Task: estimate the r2SCAN+U result for PaCe2O4Se [P4/mmm, #123].
Answer: average Bader charge of Ce 1.99 e, average Bader charge of Pa 2.72 e, average Bader charge of O -1.33 e and average Bader charge of Se -1.37 e

Q: What does r²SCAN give for BaYPd2Ga2 [P-3m1]?
A: The average Bader charge of Ba is 1.25 e, the average Bader charge of Y is 1.70 e, the average Bader charge of Pd is -1.20 e and the average Bader charge of Ga is -0.27 e.

Task: estimate the r²SCAN result for Ir4RhFe [Pmmm, #47].
Answer: average Bader charge of Fe 0.75 e, average Bader charge of Rh 0.08 e and average Bader charge of Ir -0.21 e

Task: estimate the r²SCAN result for ScTiCo2Sb2 [Pmn21].
Answer: average Bader charge of Sc 1.51 e, average Bader charge of Ti 1.38 e, average Bader charge of Co -0.88 e and average Bader charge of Sb -0.57 e